Computed values

When the reaction TiNBr2* → TiNBr* + Br* on N/Ti-terminated TiN(100) is calculated with rev-vdW-DF2 (remark: this method puts whole depositions too far uphill), the ΔrE for separately adsorbed species is 1.13 eV. We ran HSE06 on Cl substituting for O in a stack of amorphous Al₂O₃ sandwiched between Mo(110) electrodes, with 6.2 nm⁻² of excess O (mixed Al/Mo site (1 Al, 3 Mo), 1.5 Å from the electrode's outermost plane at interface 1, 8.9×10¹³ cm⁻²) (remark: one site in one model) and found that its Bader electrons gained by the electrode from the defect is 0.50 and its net Bader charge of the Cl atom is -0.71 e. When substitutional Sn on the N site at the (10-10) IDB* in gallium mononitride (P6₃mc) (q = -1) is calculated with HSE06 on r2SCAN geometries (remark: not checked against measurements), the segregation energy at the site closest to the fault plane (negative = bound) is 0.217 eV and the E_seg at the most stable site near the fault, negative for binding is -0.016 eV. When the Si(Zn) defect in wurtzite zinc monoxide (P6₃mc) (direction-averaged, q = +2, n_def = 1e20 cm⁻³, carrier-phonon scattering not included) is calculated with PBEsol (partly with r2SCAN force constants) + T-matrix and Boltzmann transport (remark: the same calculation in r2SCAN missed its lab check on dopants that give free carriers; the defect's scattering is probably a little low), the LTC at room temperature with the defect modelled solely by changes in interatomic force constants is 34.3 W/(m·K).